Calculated properties

[DD-r²SCANH] TaNbCo₂SiGe (I4̄): theoretical band gap = 1.6 eV
[MS1] white tin (Sn): density of states within about 0.2 eV of the Fermi level = 0.452 states/eV per atom, mean Fermi velocity = 13.20 10⁵ m/s
[DFT (LDA)] Ag₂SiS₃ (Imm2): theoretical band gap = 0.4 eV
[DFT (r2SCAN)] BaCuSnSb (Cmcm): density of states within about 0.2 eV of the Fermi level = 0.356 states/eV per atom
[DFT (r2SCAN)] Ag₂InO₄ (I4₁/a) (remark: without LO-TO splitting): highest zone-center phonon frequency = 557 cm⁻¹
[hybrid DFT (HSE06)] MnCo₃Se₄ (P4̄3m): theoretical band gap = 1.2 eV
[DFT-PBEsol] KLi₂F₃ (Immm), +1.6% biaxial strain in the (010) plane: lowest optical phonon at the zone centre (negative if imaginary) = 116.6 cm⁻¹
[DFT-PBEsol] LaB₂C₂ (I4/mcm): resistivity from phonons at 300 K (in the basal plane) = 11.40 μΩ cm, resistivity from phonons at 300 K (along c) = 19.92 μΩ cm, electron-phonon coupling constant λ = 0.312, electrons' mean free path at 300 K = 13.98 nm